First-principles data

According to r2SCAN+rVV10 on rev-vdW-DF2 geometries, an ordered monolayer of the thiol C18H38S (R-SH → RS* + ½ H2, R = octadecyl) on (100) face of bare copper (packing density 4.51 molecules/nm², 2 per supercell) (remark: this kind of calculation missed its lab check; without the metal adatoms that real thiolates bind; such changes were mostly too negative) has a change in work function after coating (Δφ) of -1.96 eV.

At the HSE06 level, an N dangling bond (backed by three Ga) near the interface of Al2O3 on Al0.25Ga0.75N(0001) (1.0 Å into the Al0.25Ga0.75N from interface 2, the N face, (000-1), of Al0.25Ga0.75N against Al2O3, total charge 0, reaction: N-H + H′2 → N-H′ + HH′) (remark: one path at one site in one model; more than one step, with one saddle converged; not checked against measurements) shows an Ea,fwd of 1.98 eV and a backward barrier of 1.98 eV.

At the r2SCAN level, Mo [Im-3m] (under a constant hydrostatic pressure of 8 GPa, in tension along [111], other stresses relaxed, stress and strain counted from the hydrostatic state) shows a frequency of the softest non-translational phonon mode in a small supercell under 22.5% tensile strain (negative values denote imaginary modes) of 1.33 THz.

At the optB88-vdW//r2SCAN+rVV10 level, the reaction MoOCl4 → MoOCl3* + Cl* (opening one of the surface's Si-O bonds) on a-SiO₂ (4.1 Si-CH₃/nm²) (1.45 nm² of surface per supercell) (remark: not checked against measurements; may include the release of crowding strain; one patch of a glass that a learned potential made; the slab may have a lower form) shows a final-state energy with products adsorbed, relative to reactants at infinite separation of 0.28 eV.

At the r2SCAN level, an O atom (bonded to 1 In, 1 Ga and 1 Zn; 2.88 Å from the defect) at an O vacancy (charge 0; the missing O was bonded to 1 In, 1 Ga and 2 Zn; nearest metals Zn at 1.7 Å, Ga at 1.8 Å, Zn at 2.3 Å, In at 2.4 Å and Zn at 2.9 Å) in amorphous InGaZnO4 (cooled at 3 K/ps) (remark: such values missed their lab check; a learned potential made the glass; the sign means little, as η is near 1) shows a ¹⁷O quadrupolar coupling constant C_Q of 4.52 MHz and an asymmetry parameter of the nuclear quadrupole interaction of 0.91.

At the r2SCAN+rVV10 level, H₂O on a Si(100)-(2×1) slab whose dimer atoms each carry one Br (non-dissociative adsorption, θ = 0.85 nm⁻²) shows a shortest O-H···Br hydrogen bond length, from adsorbate H to acceptor Br of 2.56 Å and a largest change in O-H bond length on adsorption of 0.009 Å.

According to r2SCAN-D4//ωB97X-D3(BJ), the gas-phase dissociative ionization e⁻ + RhCp(CO)(SMe2) → RhCp(SMe2)⁺ + CO + 2 e⁻ (remark: not checked against measurements) has a thermodynamic threshold energy at 0 K of 8.46 eV.

According to rev-vdW-DF2, zinc incorporated at one Si lattice site 0.5 Å beneath the Si-terminated (112) surface of MoSi₂ (tetragonal) has a height of the zinc atom over the uppermost atoms of the pristine surface of -0.15 Å, an off-site displacement of Zn of 0.32 Å, a r(Zn–nearest Si) of 2.49 Å, a r(Zn–nearest Mo) of 2.71 Å, a Bader net atomic charge Q(Zn) of 0.10 e and a largest atomic displacement in the host lattice of 0.24 Å.

At the r2SCAN+rVV10//rev-vdW-DF2 level, the reaction Ru(chd)* → Ru* + chd* on Ru(0001) (chd: 1,3-cyclohexadiene) (remark: this method puts whole depositions too far uphill) shows a reaction energy with each species adsorbed separately of -0.24 eV.

According to PBEsol, randomly placed Zr vacancies in ZrN [Fm-3m] (2.9 per 100 lattice sites, or 6% of the Zr sites) has a g(EF), electronic density of states per atom at the Fermi level of 0.30 states/(eV atom).

At the PBE0-D3(BJ)//ωB97X-D3(BJ) level, the gas-phase dissociative ionization e⁻ + Mo(Me-amd) → Mo + Me-amd⁺ (rearranged) + 2 e⁻ (Me-amd: N,N'-dimethylacetamidinato) (remark: not checked against measurements) shows a thermodynamic threshold energy at 0 K of 10.75 eV.

According to collision-limit rate theory on PBE0-D3(BJ)//ωB97X-D3(BJ), the exchange reaction TiF₄(g) + BH₃(g) → TiHF₃(g) + BH₂F(g) (remark: not checked against measurements; no saddle was found, and the real rate may be far lower) has an upper-bound log₁₀[k∞(100 °C)/(cm³ molec⁻¹ s⁻¹)] of -14.6, an upper-bound log₁₀[k∞(200 °C)/(cm³ molec⁻¹ s⁻¹)] of -13.1, an upper-bound log₁₀[k∞(300 °C)/(cm³ molec⁻¹ s⁻¹)] of -12.2 and an upper-bound log₁₀[k∞(400 °C)/(cm³ molec⁻¹ s⁻¹)] of -11.5.

At the HSE06 level, a K atom occupying a Hf lattice site (K_Hf) in monoclinic hafnium dioxide [No. 14] shows a most positive thermodynamically stable charge state of 1 e and a lowest value of q among the stable charge states of -3 e.

According to r2SCAN, a Ga atom (neighbours O at 1.79, 1.81, 1.88 and 1.98 Å; nearest metal Ga at 2.90 Å; 2.81 Å from the defect) at interstitial H (charge +1; as a hydroxyl; nearest metals Zn at 2.4 Å, Zn at 2.5 Å, In at 2.6 Å, Ga at 2.6 Å and In at 2.7 Å) in a-In–Ga–Zn–O with cation ratio In:Ga:Zn = 1:3:2 (remark: such values missed their lab check; a learned potential made the glass) has a NQCC C_Q for Ga-71 of 28.0 MHz and an asymmetry parameter of the nuclear quadrupole interaction of 0.26.

According to rev-vdW-DF2, one Ru atom on free-standing monolayer 1H-TaS2 with O in place of one S of the upper face (remark: the same calculation in r2SCAN+rVV10 missed its lab check) has a depth of the deepest binding site below the free-atom energy (positive if bound) of 6.56 eV, a transition-state energy relative to the isolated atom, for passage through the sheet of -3.00 eV, a relative energy of the deepest site (zero: Ru atom in its bulk) of 0.60 eV, a transition-state energy for passing through the sheet, relative to bulk Ru of 4.17 eV, an energy at the global minimum site vs. adatom on the pristine sheet of -1.26 eV and an energy difference between the penetration transition state and an adatom on the pristine sheet, positive if the transition state is higher of 2.30 eV.

According to LDA on r2SCAN geometries, 1/6[112̄](111) slip in gold (Au) [No. 225] (remark: not checked against measurements) has a γus (normal relaxation only) of 92.7 mJ/m² and a generalized stacking fault energy (GSFE) at the end of the slip path, relaxed only normal to the fault plane of 32.0 mJ/m².

According to PBE0-D3(BJ) on r2SCAN+rVV10 geometries, the reaction Si-N + HF → Si-F + H-N of one molecule with one Si-N bond in hydrogenated amorphous SiCN with 21 atomic percent hydrogen (simulated as Si₄₆N₃₂C₂₆H₂₈) (for a single 1.81 Å bond selected for its low transition-state energy, attacked Si coordinated by 2 N and 2 C, leaving N by 3 Si at 95° and 130° to that bond) (remark: the glass is a bond-switching model; this glass's gap and easiest reactions may be those of defects) has a theoretical E_LUMO − E_HOMO at Γ for the starting cell without the molecule of 4.65 eV, a theoretical Eg (supercell, Γ, pre-reaction complex) of 4.66 eV and a theoretical HOMO–LUMO gap of the product cell at Γ of 4.70 eV.

At the CCSD(T)//ωB97X-D3(BJ) level, the gas-phase dissociative electron attachment e⁻ + ScCl2(OEt) → ScCl2 + OEt⁻ (remark: not checked against measurements) shows a thermodynamic threshold energy at 0 K of 3.87 eV.

According to PBE0-D3(BJ)//ωB97X-D3(BJ), the gas-phase dissociation InMe2(NH2) → InMe(NH2) + CH3 (remark: not checked against measurements) has a bond dissociation energy at 0 K of 2.63 eV.

At the LAK level, titanium silicocarbide MAX phase (r²SCAN geometry) shows a Fermi velocity averaged over the Fermi surface of 5.80 ×10⁵ m/s.

At the PBEsol ΔSCF on r2SCAN+rVV10 geometries level, an O atom (in C5MoO5; bonded to C; one of 5 alike) of the adsorbed product of the step Mo(CO)6 → Mo(CO)5* + CO* on clean (111) surface of aluminum (coverage = 0.91/nm2) (remark: not checked against measurements; the product may have lower forms) shows a core-level shift (CLS) of O 1s, after addition of the surface's pre-adsorption work function, with respect to O bound to C in the free hexacarbonylmolybdenum(0) molecule of -2.92 eV.

According to PBEsol, interstitial H at the coincidence interface of CoAl(110) with Si-terminated 3C-SiC(111) (0.90 nm² of interface per solute atom, surface cell ratio 8:11, relative rotation 12.4°, residual SiC strain 3.1% / -3.3%) (remark: not checked against measurements; an idealized interface, with no sites tried inside the SiC; the host has moments that may be an artifact; the interface was relaxed in a higher electronic state) has a most negative segregation energy from an interstitial site in bulk CoAl (negative if segregation is favoured) of -0.98 eV.

At the ωB97M-V/SMD//B3LYP-D4 level, the splitting of the germanium model compound GeH(OH)₂-GeH₃ at the Ge-Ge bond by the OH⁻ anion in water (3 extra explicit H2O, [etchant] = 1 M, associative pathway) (remark: this method missed its lab check) shows a Gibbs free energy of the reactant complex relative to the separated reactants at 25 °C of 19.3 kJ/mol, an activation free energy from the separated reactants to the first transition state (Ge–O bond formation) at 25 °C of 36.7 kJ/mol, a ΔG of the first intermediate (adduct) vs. separated reactants at 25 °C of 26.7 kJ/mol, a G(TS2) − G(separated reactants) for the Ge–Ge bond-breaking step at 25 °C of 63.6 kJ/mol, a G(INT2) − G(separated reactants) at 25 °C (bond broken, new group on the center) of 48.1 kJ/mol and a ΔG(TS3, H transfer) vs. separated reactants at 25 °C of 74.9 kJ/mol.

According to r2SCAN+rVV10, HfO₂:Si in the polar orthorhombic phase at 12.5% cation substitution, the dopants filling adjacent (100) cation planes in turn (mechanically free, Hf₂₈Si₄O₆₄ cell, monodomain, long axis as 1, polarization as 3, sign of P taken from the fluorite reference) (remark: not checked against measurements) has an elastic modulus C11 of 366 GPa, an elastic modulus C22 of 391 GPa, an elastic modulus C33 of 393 GPa, an elastic modulus C23 of 143 GPa, an elastic modulus C13 of 114 GPa and an elastic modulus C12 of 148 GPa.